Sc$_2$Ti (space group C2/m, No. 12) by r2SCAN -> number of electrons in occupied 3d states per Sc atom 1.9, centre of gravity of the occupied Sc 3d states with respect to the Fermi energy -0.95 eV, number of electrons in occupied 3d states per Ti atom 2.9, centre of gravity of the occupied Ti 3d states with respect to the Fermi energy -0.85 eV
La2Ni4AuAs3 (space group P-4m2) by r2SCAN -> number of electrons in occupied 5d states per La atom 2.3, centre of gravity of the occupied La 5d states with respect to the Fermi energy -2.96 eV, number of electrons in occupied 4f states per La atom 0.2, centre of gravity of the occupied La 4f states with respect to the Fermi energy -2.01 eV, number of electrons in occupied 3d states per Ni atom 8.9, centre of gravity of the occupied Ni 3d states with respect to the Fermi energy -1.76 eV